formula  symmetry  case  method  remark  result
2-atom nickel nucleus on the clean α-Al₂O₃(0001) surface  -  lowest form found, unreacted with the surface  rev-vdW-DF2  the same calculation in r2SCAN+rVV10 missed its lab check; the program warned about an electronic state; the flat form isn't level  E_bind per atom, free-atom reference (positive = stable) 2.75 eV
interstitial H in non-crystalline In-Zn oxide of metal ratio In:Zn = 2:1  -  charge +1, as a hydroxyl whose O is bonded to In at 2.19 Å, In at 2.23 Å, In at 2.23 Å, with the next O 1.75 Å from H  DFT-r2SCAN  a learned potential made the glass; this method's wavenumbers just missed their lab check  ν_O-H (harmonic) 3274 cm-1; oxygen–hydrogen bond length 0.986 Å; QTAIM charge of H 0.60 e
gaseous Si(NH2)(NMe2)3  -  name: aminotris(dimethylamino)silane  ωB97M-V//ωB97X-D3(BJ)  -  energy change of the cation on relaxation from the neutral geometry -0.66 eV
amorphous InGaZnO4 of low density (5.24 g/cm³)  -  O atom (bonded to 2 In and 2 Zn; 3.70 Å from the defect) at an O vacancy holding one H (charge +1; as H on metal; the missing O was bonded to 2 In and 2 Zn; nearest metals In at 2.0 Å, Zn at 2.2 Å, In at 2.2 Å, Zn at 2.3 Å and Ga at 3.4 Å)  HSE06 on r²SCAN geometries  such values missed their lab check; a learned potential made the glass  oxygen-17 quadrupolar coupling C_Q 2.68 MHz
clean (100) face of silicon with p(2×2)-ordered buckled dimers  -  band of the symmetric C-H stretch of CH3 bonded to Si (3 modes per cell) at the reacting site after the step SiMe3Cl → SiMe3* + Cl*, 1.2 nm² cell  rev-vdW-DF2  not checked against measurements; the product may have lower forms  out-of-plane IR intensity per cell 1.2 km/mol
threefold-coordinated Ge with two Si and one Ge neighbours and an unpaired dangling bond, near SiO₂ on relaxed Si₀.₂₅Ge₀.₇₅(001)  -  1.4 Å into the Si0.25Ge0.75 from interface 1, total charge 0, reaction: Ge• + H2O → Ge-OH + H  DFT-r2SCAN  one path at one site in one model; the released atom ends up bonded, not free; only H's modes are counted; not checked against measurements  ZPE(TS) − ZPE(initial state), H isotope -0.221 eV; forward-barrier shift from zero-point motion with deuterium -0.157 eV; change in reverse barrier height due to zero-point energy, H case -0.097 eV; ZPE correction to the reverse activation energy (D) -0.069 eV; ZPE correction to the reaction energy (H) -0.124 eV; ZPE(final state) − ZPE(initial state), D isotope -0.088 eV
amorphous SiO2 with 4.1 OH per nm²  -  reaction O-H* + Ru(EtCp)2 → O-Ru(EtCp)* + EtCpH (Ru(EtCp)2 = bis(ethylcyclopentadienyl)ruthenium) at a full inhibitor layer of (dimethylamino)trimethylsilane (bound by SiMe3(NMe2) + H* → SiC3H9* + C2H7N; 2.8 per nm²), 1.45 nm² cell  optB88-vdW//r²SCAN+rVV10  not checked against measurements; a higher saddle may lie on the way; an unconfirmed saddle; one patch of a glass that a learned potential made; the slab has a lower form  ΔE_TS (vs. separated reactants) 3.20 eV; transition-state energy relative to the adsorbed state 4.07 eV
reactant complex of the gas-phase ligand exchange Ni(tmeda)Cl2 + SiH2Cl2 → NiH(tmeda)Cl + SiHCl3  -  triplet; tmeda: tetramethylethylenediamine  PW6B95-D3(BJ)//ωB97X-D3(BJ)  not checked against measurements  enthalpy relative to the separated reactants at 298 K -28.4 kJ mol⁻¹
perovskite CaTiO₃ with 1 N and 1 F both substituting for O per 8 formula units  -  lowest arrangement found, stress-free, space group P1, pseudocubic axes a ≤ b ≤ c  DFT-PBEsol  the same calculation in PBEsol on the r2SCAN+rVV10 structure missed its lab check  electronic dielectric constant along a 6.10; ε_∞ along b 6.12; cc component of the high-frequency dielectric tensor ε_∞ 5.98
PhSH adsorbed on bare Ru(0001)  -  coverage 0.99 per nm², intact  rev-vdW-DF2  the same calculation in r2SCAN+rVV10 missed its lab check; at best metastable, as a reacted form is lower in r2SCAN+rVV10  E_ad (negative values indicate attraction to the surface) -3.25 eV
4H-SiC(0001) slab with one H adsorbed on every first-layer Si atom  -  band of the Hf-Cl stretch of Cl bonded to Hf (mixed with the motion of the slab's own bonds; 2 modes per cell) at the reacting site after the step Si-H* + HfCl4 → Si-HfCl3* + HCl, 1.0 nm² cell  r²SCAN+rVV10  the product may have lower forms; less sure, as it couples to atoms that were held  participation of the named motion in the band 74 %
gaseous Mo(NtBu)F2⁻  -  doublet, anion of: (tert-butylimido)difluoromolybdenum  ωB97M-V//ωB97X-D3(BJ)  -  quartet-state electronic energy with respect to the doublet state 0.37 eV
anatase TiO2 with 2 Ga for Ti and 1 W for Ti in 16 formula units  -  lowest arrangement found, stress-free, space group P-4m2  r²SCAN+rVV10  not checked against measurements  avg. bond distance for Ti 1.944 Å; minimum Ti bond distance d_min 1.895 Å; CN_eff(Ti) 5.9; maximum Ti displacement from the ideal position 0.09 Å; avg. bond distance for Ga 1.967 Å; minimum Ga bond distance d_min 1.928 Å
(0001)-oriented β-Si₃N₄ surface exposing 6.0 Si-H sites/nm² and 6.0 NH sites/nm²  -  reaction N-H* + HfCl4 → N-HfCl3* + HCl, 1.50 nm² cell  optB88-vdW//r²SCAN+rVV10  r2SCAN+rVV10 missed its lab check on barriers; a lower path may exist  transition-state energy relative to the adsorbed state 2.19 eV; ΔE_TS (vs. separated reactants) 1.45 eV
a free-standing (-111) film of 3 cation layers cut from monoclinic (P21/c) Hf0.5Zr0.5O2  -  Hf and Zr in alternate planes, with 4 × (O replaced by 2 F) on each face per 44 Å² cell  HSE06 on r²SCAN+rVV10 geometries  not checked against measurements; the k-mesh can miss a band edge  mean electron affinity χ of the two faces, referenced to the bulk conduction band minimum 5.30 eV
bare RuAl(110)  -  C atom (in C4H9S; bonded to 3 H and C) of reacted BuSH (split into C4H9S (on Ru) and H (on Ru)), coverage 1.00 per nm²  r²SCAN on r²SCAN+rVV10 geometries  other products may be lower  Q_Bader of C (ground state) 0.01 e; QTAIM charge of C in the presence of the core hole, including the hole's charge -1.11 e; core-hole-induced increase in the adsorbate's Bader electron count (overestimates CT) 0.39
cubic W  Im-3m  vacancy-trapped hydrogen, H next to 5 W  RPBE on rescaled r²SCAN geometries  -  interstitial H–vacancy binding energy without zero-point correction (positive = attractive) 1.20 eV
surface reaction CH₂CNH_ads → CH₂CN_ads + H_ads on NiSi(111), Ni/Si termination  -  -  harmonic transition-state theory on RPBE//rev-vdW-DF2  the surface itself rearranges  log10 k_f(200 °C) in s⁻¹ -2.3; log10 k_f(300 °C) in s⁻¹ 0.4; log10 k_f(400 °C) in s⁻¹ 2.4; log10 of the reverse rate constant in s⁻¹ at 300 °C, per site at unit coverages -1.4; log10 of the reactive sticking coefficient at 300 °C -3.9
wurtzite AlN with Ca on 12.5% of the cation sites and Si on 12.5% of the cation sites  -  stress-free, one quasi-random Al36Ca6Si6N48 cell, single domain  DFT-PBEsol  the same calculation in r2SCAN+rVV10 missed its lab check  piezoelectric coefficient d33 7.3 pm/V; piezoelectric coefficient d31 -3.0 pm/V; piezoelectric coefficient d15 -4.3 pm/V; effective thin-film piezoelectric constant d33,f, clamped in plane, along c 5.08 pm/V
clean Mo(110) surface  -  C atom (in C2H5; bonded to 3 H and C, and to Mo of the surface) of reacted AlEt3 (split into C4H10Al (on Mo) and C2H5 (on Mo)), coverage 0.89 per nm²  r²SCAN ΔSCF on r²SCAN+rVV10 geometries  not checked against measurements; other products may be lower  core-level C 1s binding-energy shift (relative to C bonded to 3 H and C in gaseous AlEt3, after adding the adsorbate-free surface's work function) -0.45 eV; initial-state part of the C 1s shift (relative to C bonded to 3 H and C in gaseous AlEt3, after adding the adsorbate-free surface's work function) 2.42 eV; final-state (screening) part of the C 1s shift (relative to C bonded to 3 H and C in gaseous AlEt3, after adding the adsorbate-free surface's work function) -2.87 eV
anatase TiO₂ co-doped with 1 Sr on Ti and 2 F on O sites per 16 formula units  -  lowest arrangement found, stress-free, space group P-4m2  r²SCAN+rVV10  not checked against measurements  avg. bond distance for Ti 1.936 Å; minimum Ti bond distance d_min 1.811 Å; CN_eff(Ti) 5.8; maximum Ti displacement from the ideal position 0.22 Å; avg. bond distance for Sr 2.406 Å; minimum Sr bond distance d_min 2.405 Å
C15 Al₂Y  -  (110) top surface, current in that plane and perpendicular to [1-10], single crystal with fully diffuse surfaces  r²SCAN + a Boltzmann size-effect model  not checked against measurements; its bulk resistivity comes from a calculation that missed its lab check  film resistivity ρ at t = 5 nm, T = 295 K 47.9 μΩ cm; film resistivity ρ at t = 10 nm, T = 295 K 38.2 μΩ cm; film resistivity ρ at t = 20 nm, T = 295 K 32.9 μΩ cm
gas-phase reaction Sc(iPrCp)3 → Sc(iPrCp)2 + iPrCp  -  -  a collision-limit estimate on PBE0-D3(BJ)  not checked against measurements  upper bound on log10(k∞/s⁻¹) at 200 °C -9.3; upper bound on log10(k∞/s⁻¹) at 300 °C -3.8; upper bound on log10(k∞/s⁻¹) at 400 °C 0.1
hcp Ru(0001) roughened by 0.5 monolayer of its own atoms on random lattice sites and then under a thin melt-quenched RuO2 layer  -  layer of 41 atoms per nm², mean of 2 samples, 101 Å² surface cell  r²SCAN + Boltzmann transport  this method missed its lab check; a learned potential made the layer  drift-momentum loss fraction 1 − p on electron scattering (specular = 0) 0.791; surface-scattering contribution to the resistivity–thickness product per surface, thick-film limit 5.66 μΩ cm nm